Simulation summary

WC predicts that the ZnGeN2(110) surface (I-42d) (8.0 Å slab) (remark: doubtful: it includes the strain energy of another functional's geometry) has a surface energy γ of 1.86 J/m2. r²SCAN+D3(BJ)-ATM predicts that the (11-20) surface of Ta4GaAlC2 (P-6m2) (7.7 Å film) has a surface energy γ of 3.11 J/m2. PET-MAD-S 1.6 (machine-learned potential) gives the Mg2NbPd3(110) surface (P4/mmm) (6.2 Å slab) a surface energy γ of 1.60 J/m2. HSE12 gives the Sc5Si2Te2(110) surface (Cmce) (12.9 Å slab) (remark: doubtful: it includes the strain energy of another functional's geometry) a surface energy γ of 1.33 J/m2. r2SCAN predicts that the Ga4AlN3P2(100) surface (C2) (7.7 Å slab) (remark: doubtful: it includes the strain energy of another functional's geometry) has a surface energy γ of 1.82 J/m2. r²SCAN+SOC predicts that the HfSb2(010) surface (Pnnm) (3.7 Å slab) (remark: doubtful: it includes the strain energy of another functional's geometry) has a surface energy γ of 0.79 J/m2. r2SCAN predicts that the Ti6In2O(111) surface (Fm-3m) (19.1 Å slab) has a surface energy γ of 2.06 J/m2. LDA gives the Mg5Zn4(100) surface (I4/mmm) (13.1 Å slab) (remark: doubtful: it includes the strain energy of another functional's geometry) a surface energy γ of 0.78 J/m2.